Simulation summary

Task: estimate the DFT (r2SCAN) result for Ti6TaRh5 (Immm).
Answer: 3d orbital population per Ti atom (occupied states) 2.8, centre of gravity of the occupied Ti 3d states with respect to the Fermi energy -2.53 eV, 5d orbital population per Ta atom (occupied states) 4.4, centre of gravity of the occupied Ta 5d states with respect to the Fermi energy -1.85 eV, 4d orbital population per Rh atom (occupied states) 8.3 and centre of gravity of the occupied Rh 4d states with respect to the Fermi energy -3.59 eV